Task: estimate the B3LYP-D4/C-PCM result for the fourth first-order saddle point for hydrolytic rupture of the Si-O bond of the Si(OH)2F-OSiH3 cluster (a model of SiO2) in aqueous solution (6 further explicit waters, in pure water, associative path; at this point: Si-O breaks).
Answer: Si–O distance to the leaving group 2.187 Å and imaginary-mode frequency νi (magnitude) 108 cm-1

Task: estimate the ωB97X-D3(BJ) result for the gas-phase conversion of BBr3 to BBr2SiCl3 via silylation by Si2Cl6 with release of SiBrCl3.
Answer: activation entropy ΔS‡ at 298 K and 1 bar for the singlet pathway from isolated reactants -196.6 J/(mol K) and ΔE_ZPE (singlet TS minus separated reactants) 0.4 kJ/mol

Task: estimate the PBEsol result for H atom adsorption on the (111) surface of Al (Fm-3m, #225) (unreconstructed vicinal (332) surface, close-packed B-type steps (triangular microfacet), terrace width 13.1 Å, one H atom per 8.5 Å of step length) (remark: the same calculation in r2SCAN+rVV10 missed its lab check).
Answer: step-edge binding energy Eb (most favourable terrace site to most favourable step site, positive for attraction to the step) 0.14 eV, shift in step-edge energy per unit length for terrace-to-step transfer of hydrogen -16 meV/Å, log10 of the step-to-terrace site occupancy ratio (most stable site of each, dilute Boltzmann estimate at 25 °C) 2.3, log10 of the step-to-terrace site occupancy ratio (most stable site of each, dilute Boltzmann estimate at 200 °C) 1.5 and log10 of the step-to-terrace site occupancy ratio (most stable site of each, dilute Boltzmann estimate at 400 °C) 1.0

Task: estimate the rev-vdW-DF2 result for Pd adatom on freestanding monolayer 1T-SnSe2.
Answer: q at EF = E_VBM + Eg/2 0.00 e